Computed values

- MoAl₂ [Cmmm, No. 65]: SevenNet-l3i5 (machine-learned potential) lowest zone-center optical phonon frequency (negative if imaginary) 107.8 cm⁻¹
- ordered CdI₁.₅Cl₀.₅ [R3̄m, No. 166], nanosheet, 1-layer-thick film: r²SCAN+D3(BJ) mean nearest-neighbour distance 2.874 Å, thickness between the outermost atoms 3.541 Å, cell parameter a 8.298 Å
- In₂Ga₂P₃As [R3m, No. 160], neutral phosphorus on the arsenic site, pure-element reservoirs, 32-atom supercell: r²SCAN formation energy E_f -0.2 eV
- SnSb [Pmna], (100) surface, 6.0 Å film: PBEsol surface energy σ 0.3 J m⁻²